DFT (r2SCAN) gives the (001) face of Sc2IrO6 in P42/mnm (18.7 Å film) a work function φ of 3.92 eV.
hybrid DFT (HSE06) predicts that a Li_Cu center in 3R-LaCuO2 (1 in 8) has a lattice parameter a of 3.824 Å, a c of 17.10 Å, a mean dopant-site bond length (CN = 2) of 1.801 Å and a change in average atomic volume of -0.191 %.